Simulation summary

Compound & Space group & Case & Method & Remark & Zirconium-91 principal hyperfine coupling (smallest in magnitude) [MHz] & A(⁹¹Zr) principal value (middle in magnitude) [MHz] & A(⁹¹Zr) principal value (largest in magnitude) [MHz] \\
\hline
HfZrO4 & Pc & interstitial H next to interstitial H, polar orthorhombic phase, Hf and Zr in alternate (001) planes, charge -1, spin 1/2, about C1 symmetry, nucleus: Zr with 7 O at 2.06 to 2.33 Å and 1 H at 2.22 Å, 3.71 Å from the atom with the most spin & HSE06 & hardly checked against measurements for such a metal; this charge is never the stable one; much of the isotropic part may be the PAW potential's error; the isotropic part is numerically unsure by about 3 MHz; the orbital term is left out, and may be large; the isotropic part lacks core polarization & -0.11 & 16.6 & 20.4 \\
monoclinic ZrO$_{2}$ & P2$_{1}$/c, No. 14 & complex formed by an oxygen vacancy and a zirconium vacancy, charge -3, spin 1/2, on the O site with 3 Zr at a mean 2.09 Å, about C1 symmetry, nucleus: Zr with 7 O at 2.06 to 2.28 Å, 3.39 Å from the atom with the most spin & HSE06 & hardly checked against measurements for such a metal; much of the isotropic part may be the PAW potential's error; the isotropic part is numerically unsure by about 3 MHz; the orbital term is left out, and may be large; the isotropic part lacks core polarization & -9.06 & -10.4 & -11.2 \\
zircon (ZrSiO$_{4}$) & - & zirconium vacancy, charge +1, spin 1/2, about C1 symmetry, nucleus: Zr with 8 O at 2.09 to 2.30 Å, 4.21 Å from the atom with the most spin & HSE06 & the state is in doubt; the isotropic part is numerically unsure by about 3 MHz; the isotropic part lacks core polarization & 0.56 & 0.86 & 1.10 \\